Calculated properties

Task: estimate the rev-vdW-DF2 result for solid La2(C2H12B2N)6 (C2H12B2N has SMILES [BH3-][N+]([BH3-])(C)C) (molecular crystal, space group Pna21, 4 formula units per primitive cell, hypothetical packing copied from the Y analogue).
Answer: d_avg(La–B) 2.864 Å, shortest intermolecular C···H distance 2.62 Å, nearest H–H distance between neighbouring molecules 2.20 Å and shortest intermolecular B···H distance 2.96 Å